First-principles data

Ge4HfSnO8 (P2/m) | MACE-MPA-0 (machine-learned potential) (remark: doubtful: it relaxed to a cell whose proportions differ from the given one's by over 8%) | GH: 21.26 GPa | Hill Young's modulus EH: 56.79 GPa | Hill-averaged Poisson ratio: 0.335 | longitudinal acoustic velocity (polycrystalline average): 3.970 km/s | polycrystalline transverse sound velocity: 1.977 km/s | elastic Debye temperature θD: 264.3 K
ordered NbW0.5Mo0.5O4 (Pmmm) | PET-OMat-S (machine-learned potential) (remark: doubtful: it relaxed to a cell whose proportions differ from the given one's by over 8%) | GH: 68.01 GPa | Hill Young's modulus EH: 183.8 GPa
ordered Sn0.3Ge0.3Si0.4 (Imm2) | SevenNet-0 (machine-learned potential) | GH: 18.59 GPa | Hill Young's modulus EH: 50.32 GPa | Hill-averaged Poisson ratio: 0.353 | Vickers hardness (empirical model): 2.807 GPa | longitudinal acoustic velocity (polycrystalline average): 4.268 km/s | polycrystalline transverse sound velocity: 2.031 km/s
ordered HgSe0.5S0.5 (P-4m2) | PBEsol+D3(BJ) | GH: 12.47 GPa | Hill Young's modulus EH: 35.02 GPa | C11: 84.58 GPa | C12: 41.58 GPa | C13: 56.17 GPa | C33: 69.95 GPa
PbTiO4 (Cmmm) | LDA | GH: 74.00 GPa | Hill Young's modulus EH: 197.0 GPa | Hill-averaged Poisson ratio: 0.331 | longitudinal acoustic velocity (polycrystalline average): 6.278 km/s | polycrystalline transverse sound velocity: 3.156 km/s | elastic Debye temperature θD: 461.7 K
ordered Sc0.25In0.25Al0.5N (P3m1) | PET-OMAD-S (machine-learned potential) | GH: 64.68 GPa | Hill Young's modulus EH: 171.2 GPa | C11: 260.1 GPa | C12: 113.5 GPa | C13: 111.2 GPa | C33: 264.7 GPa
PbSi3C2Ge2 (P3m1) | PET-OMat-S (machine-learned potential) | GH: 51.35 GPa | Hill Young's modulus EH: 128.8 GPa | C11: 146.6 GPa | C12: 56.97 GPa | C13: 43.63 GPa | C33: 209.5 GPa
InAl3O6 (R3) | MACE-MPA-0 (machine-learned potential) | GH: 109.0 GPa | Hill Young's modulus EH: 277.2 GPa | C11: 382.7 GPa | C12: 153.5 GPa | C13: 105.4 GPa | C33: 338.7 GPa